Computed values

With RPBE//rev-vdW-DF2, we obtain for the reaction Mo(PhMe)2(g) + 3 NH3(g) → Mo(s) + 11/2 C2H4(g) + 3 HCN(g) (remark: this method missed its lab check, putting depositions too far uphill) an electronic reaction energy of 5.73 eV, a reaction free energy with each gas at 1 bar (200 °C) of 1.31 eV, a reaction free energy with each gas at 1 bar (300 °C) of 0.49 eV and a reaction free energy with each gas at 1 bar (400 °C) of -0.31 eV.

Calculations on the fragmentation of surface-bound Mo((CH3)3CN)(NH2) into Mo(NH2) and (CH3)3CN adsorbates on Mo/N-terminated beta-Mo2N(001) with harmonic transition-state theory on RPBE//rev-vdW-DF2 (remark: the program warned about an electronic state) yield a log10 of the forward rate constant in s⁻¹ (200 °C) of -5.5, a log10 of the forward rate constant in s⁻¹ (300 °C) of -2.4 and a log10 of the forward rate constant in s⁻¹ (400 °C) of -0.2.

Calculations on the gas-phase dissociative ionization e⁻ + SeH(SMe) → Se(SMe)⁺ + H + 2 e⁻ with PBE0-D3(BJ)//ωB97X-D3(BJ) (remark: not checked against measurements) yield a thermochemical threshold energy at 0 K of 11.18 eV.

Calculations on O interstitial in amorphous In-Ga-Zn-O (In:Ga:Zn = 2:1:2) with HISS (remark: a learned potential made the glass; not checked against measurements, and a related check on crystals missed) yield a standard deviation over sites of the transition level (0/-2) of 0.28 eV and a standard deviation over sites of the transition level above valence band (0/-2) of 0.31 eV.